First-principles data

Q: What does HISS give for oxygen vacancy near the a-SiO₂/a-InGaZnO₄ interface (1.2 Å into the amorphous InGaZnO4 from interface 2, total charge +2, reaction: H in the O vacancy + H on a nearby anion → the vacancy + H2) (remark: one path at one site in one model; the bonds that change differ from those named; an end point may not be fully relaxed; may include a change elsewhere in the stack; the path dips below its end; the reactants have a lower arrangement; not checked against measurements)?
A: The total-energy change from initial to final state is 0.16 eV.